DFT results

At the PBEsol level, orthorhombic Al₂Ga₃AsNP₃ in C222₁, No. 20 ((001) biaxial strain, ε = +0.5%) shows a strain energy per atom of 0.387 meV atom⁻¹ and an average in-plane stress (tensile positive) of 0.717 GPa.
According to r2SCAN, trigonal Cu₅In₄Co in P3m1, No. 156 has an E_form of 0.3 eV atom⁻¹.
At the SCAN level, monoclinic W₃TaC₂N₂ in Cm, No. 8 (uniaxial strain ε = +1.6% along [001]) shows a near-Fermi-level density of states (DOS, window half-width ≈ 0.2 eV) of 0.214 states/eV per atom.
At the PET-OMAD-S+D3(BJ) (machine-learned potential) level, trigonal InSbSSe₂ in P3m1, No. 156 shows a V/N of 23 Å³/atom.